Computed values

Task: estimate the r2SCAN molecular dynamics result for the recoil ejection of GeH from the surface of Ge(110), with one H on each top Ge atom (kick along the outward normal to the group GeH as a whole, which has 3 Ge-Ge bonds to the surface and whose Ge lies 1.26 Å below the highest atom, 1.36 nm² cell at 0 K, one trajectory after a recoil of 8.827 eV).
Answer: kinetic energy of the GeH along the normal (at 123.99 fs) 0.75 eV and kinetic energy of the GeH along the normal (at 164.19 fs) 0.45 eV

Task: estimate the DFT-PBEsol result for LaAu [#62] (r²SCAN geometry, b < c < a setting).
Answer: ballistic conductance per area (across the (111) plane) 0.306 ×10¹⁵ S/m²

Q: What does DFT-r2SCAN give for an O atom (bonded to 3 In and 1 Zn; 3.60 Å from the defect) at interstitial H (charge +1; as a hydroxyl; nearest metals In at 2.5 Å, In at 2.6 Å, In at 2.7 Å, In at 2.9 Å and In at 3.1 Å) in amorphous multicomponent oxide with In, Ga and Zn cations in a mole ratio of 10:1:1 (remark: such values missed their lab check; a learned potential made the glass; includes a lasting rearrangement of the glass)?
A: The quadrupole coupling C_Q of ¹⁷O is 2.12 MHz and the field-gradient asymmetry η is 0.50.

Task: estimate the CCSD(T)//ωB97X-D3(BJ) result for electron-attachment-induced NCO loss from gas-phase SbCl2(NCO) giving SbCl2⁻ (remark: not checked against measurements; a ground state's spin is unsure).
Answer: thermochemical threshold energy at 0 K 1.52 eV

Q: What does r2SCAN on r2SCAN+rVV10 geometries give for a surface O atom (bonded to H and Hf, and to Hf of the adsorbate; donating an H bond to I; 0.1 Å above the adsorbate-free surface's top heavy atom) beside reacted HfI4 (split into HfI3 (on Hf and O) and I (on Hf)) on hydroxylated (-111) face of monoclinic-phase HfO2 bearing 2.3 terminal and 2.3 bridging OH groups per square nanometer (at a coverage of 0.76/nm²) (remark: other products may be lower)?
A: The Bader charge of O (ground state) is -1.31 e and the Bader charge of O (with the core hole, counting its charge) is -0.83 e.

Q: What does PBEsol ΔSCF on HSE06 geometries give for an O atom (bonded to 2 Si at 1.60 to 1.61 Å with an angle of 142°; 6.7 Å into the amorphous SiO2 from the interface) in a stack of monoclinic HfO2(001) slab supported on non-crystalline SiO2 (remark: atoms' shifts narrowly missed their lab check; one small model of the interface; includes this model's interface dipole)?
A: The core-level O 1s binding-energy shift (relative to the mean line inside the monoclinic HfO2) is 1.74 eV, the initial-state part of the O 1s shift (relative to the mean line inside the monoclinic HfO2) is 0.00 eV and the final-state (screening) part of the O 1s shift (relative to the mean line inside the monoclinic HfO2) is 1.74 eV.

Task: estimate the r2SCAN+rVV10 result for polar orthorhombic (Pca21) Hf0.5Zr0.5O2 with Ca on 9.38% of the cation sites and compensating vacancies on 4.69% of the O sites (zero stress, single Zr15Hf14Ca3O61 SQS cell, homogeneous polarization switching with polar and spacer layers interchanged) (remark: not checked against measurements; a more distorted form of the stress-free polar phase is lower; includes an atom's hop to another site).
Answer: switching barrier 7.5 meV per formula unit, energy of the reversed state relative to the start, with the dopants left in place -4.2 meV per formula unit and spontaneous polarization (half the charge switched along c) 36.5 μC/cm²

Q: What does rev-vdW-DF2 give for AlH(Me-amd) adsorbed on Al-terminated θ-CuAl2(001) (Me-amd: N,N'-dimethylacetamidinate)?
A: The work function change on adsorption (one adsorbate per 1.46 nm²) is -0.21 eV and the highest harmonic wavenumber of the adsorbate is 3013 cm-1.

Q: What does DFT-r2SCAN give for an O atom (bonded to 1 In and 2 Ga at 1.81 to 2.08 Å) in InGaZnO4 in a low-density amorphous state at 5.24 g/cm³ (pristine structure from quench run 5) (remark: such values missed their lab check; a learned potential made the glass)?
A: The quadrupole coupling C_Q of ¹⁷O is 5.80 MHz and the field-gradient asymmetry η is 0.40.

Task: estimate the rev-vdW-DF2//r2SCAN+rVV10 result for the reaction N-H* + Ru(EtCp)2 → N-Ru(EtCp)* + EtCpH (Ru(EtCp)2 = bis(ethylcyclopentadienyl)ruthenium) at a full inhibitor layer of HCOOH (bound by HCOOH + NH2* → CHO2* + NH3; 4.3 per nm²), less one molecule per cell, on amorphous Si3N4 with surface densities of 4.3 NH2 and 4.3 NH per nm² (in-plane cell area 1.16 nm²) (remark: not checked against measurements; its edge-sharing tetrahedra may be unusually reactive; one patch of a glass that a learned potential made; the separated products may be too high; the slab has a lower form).
Answer: reaction energy (from the separated reactants to the separated products) 2.28 eV

Q: What does HISS give for a Si dangling bond (backed by three Si, a centre of the Pb family) near the interface of SiO2/Si(001) interface (0.9 Å into the Si from interface 1, total charge +1, reaction: Si-H + H in a bond of the channel → bare Si + H2) (remark: one path at one site in one model; the H2 is bound to the site; may include a change elsewhere in the stack; the same calculation in HSE06 missed its lab check)?
A: The forward barrier is 1.56 eV, the reverse barrier is 0.60 eV and the reaction energy (final less initial state) is 0.96 eV.

Q: What does PBE0-D3(BJ) on r2SCAN+rVV10 geometries give for the reaction Si-N + H2O → Si-OH + H-N of one molecule with one Si-N bond in Si2N2O glass (bond selected as typical, Si–N distance 1.75 Å, first shell of 4 N for the attacked Si and 3 Si for the leaving N, Si–N–Si angles involving the bond 90°, 151°) (remark: barely checked against measurements; a learned potential made the glass; other bonds change too; probably about 0.2 eV too low, to judge by coupled cluster on molecules; includes the molecule's move from another atom, where it may react more easily)?
A: The activation barrier (from the molecule's lowest state beside the bond) is 2.25 eV.

Task: estimate the PBE0-D3(BJ)/SMD//B3LYP-D4 result for the aqueous-phase reaction between H2O and Si(OH)2(OSiH3)(CH2SiH3) forming SiH3(OH) and Si(OH)3(CH2SiH3) (non-ionized species at 1 mol·L⁻¹ in pure water, solvent not modeled explicitly) (remark: checked against only a few measurements).
Answer: Gibbs energy of reaction at 25 °C 7.8 kJ/mol

Task: estimate the LAK + Boltzmann transport with a constant mean free path result for ScIr3B4 [#176] (relaxed using the r2SCAN functional) (remark: not checked against measurements).
Answer: transverse orbital magnetoresistance Δρ/ρ (averaged over three axes, with field times mean free path at 100 T nm) 3.1 %, transverse orbital magnetoresistance Δρ/ρ (averaged over three axes, with field times mean free path at 1000 T nm) 98 %, longitudinal orbital magnetoresistance Δρ/ρ (averaged over three axes, with field times mean free path at 100 T nm) 0.88 % and longitudinal orbital magnetoresistance Δρ/ρ (averaged over three axes, with field times mean free path at 1000 T nm) 13 %

Q: What does DFT (LDA) give for wz-AlN:Zn,Sn with 25% Zn and 25% Sn as percentages of all cation sites (fully relaxed Al24Zn12Sn12N48 supercell, one special quasi-random structure) (remark: the same calculation in r2SCAN+rVV10 missed its lab check)?
A: The optical permittivity perpendicular to c is 6.09 and the optical permittivity along c is 6.44.

Task: estimate the DFT-HSE06 result for wurtzite Al0.83Sc0.17N with Gd on 8.33% of the cation sites (stress-free, one quasi-random Al36Sc8Gd4N48 cell, single domain) (remark: the same calculation in r2SCAN+rVV10 missed its lab check).
Answer: piezoelectric constant d33 13.6 pm/V, piezoelectric constant d31 -5.3 pm/V, piezoelectric constant d15 -3.2 pm/V and piezoelectric constant d33,f of a clamped film (along c) 8.37 pm/V

Task: estimate the scalar-relativistic LDA result for an isolated pair of neutral Cr and Ir atoms (lowest electronic state found, relative to the separate atoms) (remark: not checked against measurements).
Answer: interaction energy (0.7 Å apart) 695.0 eV, interaction energy (0.8 Å apart) 390.5 eV and interaction energy (0.9 Å apart) 225.2 eV

Q: What does B3LYP-D4/C-PCM give for the second transition state in the aqueous cleavage of the B-N bond of B(OH)2-NHB(NH2)2 (a cluster model of boron nitride) by water (helped by H3PO4) (3 further explicit waters, etchant at 1 mol/L, associative path; at this point: H transfer)?
A: The B-N distance (bond to the leaving group) is 1.655 Å and the magnitude of the imaginary frequency is 669 cm-1.

Task: estimate the HSE06 on r2SCAN geometries result for a Zn atom (bonded to 4 O; to 3 O without the defect; 3.68 Å from the defect) at interstitial H (charge +1; as a hydroxyl; nearest metals Ga at 2.4 Å, Zn at 2.4 Å, Zn at 2.6 Å, Ga at 3.2 Å and Zn at 3.4 Å) in amorphous In-Ga-Zn oxide (In:Ga:Zn = 1:3:6) (remark: such values missed their lab check; a learned potential made the glass).
Answer: quadrupole coupling C_Q of ⁶⁷Zn 37.0 MHz

Q: What does transition-state theory on optB88-vdW//r2SCAN+rVV10 give for the reaction RuO4 → RuO4* (between the inhibitors) at a full inhibitor layer of benzenethiol (bound by PhSH → C6H5S* + ½ H2; 5.4 per nm²), less one molecule per cell, on bare Cu(111) (1.48 nm² cell, gas at 10 Pa) (remark: not checked against measurements; from a constrained structure, not a true saddle; the adsorbed precursor is ionized, so this holds only at about one per cell; the inhibitors move aside, over an unknown barrier; the top may be a constrained point on the way into the layer; with estimated vibrations)?
A: The log10 of the net rate per site in s⁻¹, ignoring competing reactions (150 °C) is -1.3, the log10 of the net rate per site in s⁻¹, ignoring competing reactions (250 °C) is -0.9 and the log10 of the net rate per site in s⁻¹, ignoring competing reactions (350 °C) is -0.7.

Q: What does r2SCAN+rVV10 give for a Cl atom (in ClF; bonded to F, and to O of the surface) of reacted ClF3 (split into ClFO (with O from the slab, with no bond to the surface) and 2 × F (on Si)) on amorphous SiO2 after drying, with 1.4 free OH/nm² and exposed, strained Si centers (at a coverage of 0.69/nm²) (remark: one small patch, and a learned potential made the glass; the surface is metastable, as it has a lower form; other products may be lower)?
A: The bond length Cl-F is 1.69 Å, the bond length Cl-O (to the surface) is 1.49 Å and the height above the adsorbate-free surface's top heavy atom is 1.8 Å.

Q: What does DFT-r2SCAN give for wurtzite-type BeO with zinc substituted on 33.3% of the cation sites (single-domain, fully relaxed Be32Zn16O48 supercell, one special quasi-random structure) (remark: not checked against measurements)?
A: The piezoelectric constant d33 is 2.7 pm/V, the piezoelectric constant d31 is -1.4 pm/V, the piezoelectric constant d15 is -2.4 pm/V and the piezoelectric constant d33,f of a clamped film (along c) is 1.73 pm/V.

Q: What does r2SCAN+rVV10 give for SOCl2 on clean monoclinic ZrO2(-111) (0.75 intact molecules per nm²) (remark: at best metastable, as a reacted form is lower in r2SCAN+rVV10)?
A: The net Bader charge on the adsorbate is -0.24 e and the vacuum level shift on adsorption is 1.22 eV.

Q: What does ωB97X-D3(BJ) give for the reactant complex of the gas-phase protolysis MoH2Cp2 + HI → MoHCp2I + H2 (S = 0)?
A: The Mo-H distance (bond that the reaction breaks) is 1.68 Å, the Mo-H Mayer bond order (bond that the reaction breaks) is 0.80, the H-I distance (bond that the reaction breaks) is 1.66 Å, the H-I Mayer bond order (bond that the reaction breaks) is 0.85, the Mo-I distance (bond that the reaction forms) is 4.22 Å and the Mo-I Mayer bond order (bond that the reaction forms) is 0.05.

Q: What does LDA + Kubo-Greenwood on PBEsol geometries give for randomly placed interstitial C atoms in NiSi [Pnma] (12.0 per 100 lattice sites, begun on the site that a DFT search chose, atoms at rest, averaged over directions) (remark: not checked against measurements; the interstitials may not be on their most stable site; another site could change it twofold or more; a cell changed shape, which a film might not allow; not fully relaxed)?
A: The residual resistivity is 187 μΩ cm and the residual resistivity per defect concentration is 16 μΩ cm per % of sites.

Q: What does PBEsol on HSE06 geometries give for the Pt-C pair (Pt_Si–C_i) in diamond cubic Si [#227] (charge -1, spin 1/2, about Cs symmetry, nucleus: Pt with 5 Si at 2.35 to 2.51 Å, part of the defect, 3.47 Å from the atom with the most spin) (remark: transition-metal guests' couplings missed their lab check; another electronic state than HSE06's)?
A: The isotropic ¹⁹⁵Pt hyperfine coupling a is 310 MHz and the axial ¹⁹⁵Pt hyperfine coupling b (A∥ = a + 2b) is -56.0 MHz.

Task: estimate the transition-state theory with Eckart tunneling on ωB97M-V//ωB97X-D3(BJ) result for the vapor-phase ligand metathesis of MoO2Cl2 with Al(CH3)3 giving MoO2(CH3)Cl and Al(CH3)2Cl (remark: not checked against measurements; overstated, as the saddle lies below the reactants).
Answer: log10 of the rate constant in cm³ molecule⁻¹ s⁻¹ (100 °C, high-pressure limit) -11.2, log10 of the rate constant in cm³ molecule⁻¹ s⁻¹ (200 °C, high-pressure limit) -12.0, log10 of the rate constant in cm³ molecule⁻¹ s⁻¹ (300 °C, high-pressure limit) -12.5 and log10 of the rate constant in cm³ molecule⁻¹ s⁻¹ (400 °C, high-pressure limit) -12.8

Task: estimate the PBE0-D3(BJ)//ωB97X-D3(BJ) result for the gas-phase dissociation Sb(SH)2 → Sb(SH) + SH (remark: not checked against measurements).
Answer: bond dissociation energy at 0 K 2.49 eV

Q: What does r2SCAN+rVV10 give for an isolated slab of 3 cation layers cleaved from bulk rutile SnO2 (P42/mnm) along the (001) plane (unpassivated) (remark: not checked against measurements)?
A: The spacing between cation layers 1 and 2 (counted from the surface, mean of both faces) is 1.504 Å.

Task: estimate the B2GP-PLYP-D3(BJ)//ωB97X-D3(BJ) result for the gas-phase dissociative ionization e⁻ + SeHBr → SeBr⁺ + H + 2 e⁻ (remark: not checked against measurements).
Answer: thermochemical threshold energy at 0 K 11.93 eV

Q: What does transition-state theory with Eckart tunneling on PW6B95-D3(BJ)//ωB97X-D3(BJ) give for the gas-phase silylation Ti(N(CH3)2)3Cp + SiH4 → Ti(N(CH3)2)3(SiH3) + CpH (remark: not checked against measurements)?
A: The log10 of the rate constant in cm³ molecule⁻¹ s⁻¹ (100 °C, high-pressure limit) is -46.0, the log10 of the rate constant in cm³ molecule⁻¹ s⁻¹ (200 °C, high-pressure limit) is -39.2, the log10 of the rate constant in cm³ molecule⁻¹ s⁻¹ (300 °C, high-pressure limit) is -34.7 and the log10 of the rate constant in cm³ molecule⁻¹ s⁻¹ (400 °C, high-pressure limit) is -31.5.

Q: What does HSE06-D3(BJ)//r2SCAN+rVV10 give for the reaction NH3(g) + CH3* → NH2* + CH4(g) (exchange with a surface group; the molecule's H atom bonds to the surface group's C atom, and the rest of the molecule stays on the surface) at a surface Ga atom on otherwise clean GaN(10-10), strained by +3.0% in its plane (a neighbouring N bears H, 1.40 nm² cell) (remark: not checked against measurements)?
A: The adsorption energy before reaction (negative if bound) is -1.58 eV, the reaction energy (from the separated reactants to the separated products) is 0.17 eV, the reaction energy (from the separated reactants to the adsorbed products, before desorption) is -0.20 eV and the desorption energy of the gaseous product is 0.37 eV.